Simulation summary

[r²SCAN] h-BN, B–O complex (B_N–O_N), experimental lattice constants, q = +1 (remark: such values missed their lab check): initial-state shift in N 1s core-electron binding energy (ΔCEBE) from its perfect-crystal value, for a single atom 3.9 Å from the defect center = 0.53 eV